Simulation summary

Q: What does r2SCAN+rVV10 give for In2SnTe4 (C2/c)?
A: The magnetic moment per atom is 0.00 μB/atom.

Q: What does DFT (r2SCAN) give for KCuNiF6 (F-43m)?
A: The magnetic moment per atom is 0.00 μB/atom.

Q: What does DFT (PBE) give for CsLaGeS4 (P21)?
A: The magnetic moment per atom is 0.00 μB/atom.

Q: What does r2SCAN+rVV10 give for gamma-CuI (F-43m, No. 216)?
A: The magnetic moment per atom is 0.00 μB/atom.

Task: estimate the DFT (r2SCAN) result for Li8Sb2O9 (P-1).
Answer: magnetic moment per atom 0.00 μB/atom

Q: What does vdW-DF-cx give for TlSnIrBr₆ (R3, No. 146)?
A: The magnetic moment per atom is 0.00 μB/atom.

Q: What does r2SCAN+U give for BaFe(CO3)2 (C2/m)?
A: The magnetic moment per atom is 0.00 μB/atom.

Q: What does r2SCAN+rVV10 give for CsLu₃O₅ (Pmmm, No. 47)?
A: The magnetic moment per atom is 0.00 μB/atom.

Q: What does r2SCAN+U give for KAgNi2F6 (Pmc21)?
A: The magnetic moment per atom is 0.00 μB/atom.

Q: What does r2SCAN+rVV10 give for KRuN (P4/nmm, No. 129)?
A: The magnetic moment per atom is 0.00 μB/atom.

Task: estimate the DFT (r2SCAN) result for Rb₂TcOF₄ (Cmcm, No. 63).
Answer: magnetic moment per atom 0.38 μB/atom

Task: estimate the DFT (r2SCAN) result for NiAuSb₂ (P-3m1, No. 164).
Answer: magnetic moment per atom 0.00 μB/atom

Task: estimate the r2SCAN+rVV10 result for Ca₂TeSe (P4/nmm, No. 129).
Answer: magnetic moment per atom 0.00 μB/atom

Task: estimate the DFT (r2SCAN) result for AgMoO₂F₄ (P-1, No. 2).
Answer: magnetic moment per atom 0.00 μB/atom

Task: estimate the r2SCAN+D4 result for PCl₃ (P6₃, No. 173).
Answer: magnetic moment per atom 0.00 μB/atom

Q: What does hybrid DFT (HSE06) give for LuY₂O₄Br (P4/mmm, No. 123)?
A: The magnetic moment per atom is 0.00 μB/atom.

Task: estimate the DFT (PBE) result for SiO(SO₄) (C2/c, No. 15).
Answer: magnetic moment per atom 0.00 μB/atom

Task: estimate the r2SCAN+rVV10 result for NaTlTe₂ (I4/m, No. 87).
Answer: magnetic moment per atom 0.00 μB/atom

Task: estimate the r2SCAN+rVV10 result for TcSBr (I-4m2, No. 119).
Answer: magnetic moment per atom 0.00 μB/atom

Task: estimate the DFT (r2SCAN) result for SrMnGe₂ (I-4m2, No. 119).
Answer: magnetic moment per atom 0.00 μB/atom

Q: What does DFT (r2SCAN) give for Li₄Pd₅O₁₂ (C2/c, No. 15)?
A: The magnetic moment per atom is 0.00 μB/atom.

Q: What does DFT (r2SCAN) give for PbMgF₆ (Fm-3m, No. 225)?
A: The magnetic moment per atom is 0.00 μB/atom.

Q: What does DFT (r2SCAN) give for SrGaSiH (P3m1)?
A: The magnetic moment per atom is 0.00 μB/atom.

Q: What does hybrid DFT (HSE06) give for NaLiCuSb (F-43m, No. 216)?
A: The magnetic moment per atom is 0.00 μB/atom.

Q: What does DFT (PBE) give for NaMoF₄ (P2/c, No. 13)?
A: The magnetic moment per atom is 0.00 μB/atom.

Task: estimate the DFT (r2SCAN) result for MgNi₄P₂ (P4₂/mnm, No. 136).
Answer: magnetic moment per atom 0.00 μB/atom

Task: estimate the DFT (PBE) result for Bi2O3 (P63mc).
Answer: magnetic moment per atom 0.00 μB/atom

Q: What does DFT (r2SCAN) give for Y₃Co₂Si₃ (Cmcm, No. 63)?
A: The magnetic moment per atom is 0.00 μB/atom.

Q: What does DFT (PBEsol) give for Ir₂Os₃ReO₁₂ (P2/m, No. 10) (remark: the magnetic order is undecided)?
A: The magnetic moment per atom is 0.06 μB/atom.

Task: estimate the DFT (r2SCAN) result for Na9Fe3S8 (Cm).
Answer: magnetic moment per atom 0.00 μB/atom

Q: What does DFT (r2SCAN) give for MgNi₈ (I4/mmm, No. 139)?
A: The magnetic moment per atom is 0.52 μB/atom.

Task: estimate the DFT (PBE) result for Na₂GeTeO₆ (P-31c, No. 163).
Answer: magnetic moment per atom 0.00 μB/atom